Within hybrid DFT (HSE06), cubic LiHgP (F-43m) (+3% biaxial (111) strain at constant perpendicular cell length) (remark: doubtful: the gap is so narrow that the bands may be crossed or inverted) is found to have a computed bandgap energy of 0.09 eV.
Si3CO8 (C2) was studied in DFT (r2SCAN), where its computed bandgap energy equals 6.70 eV.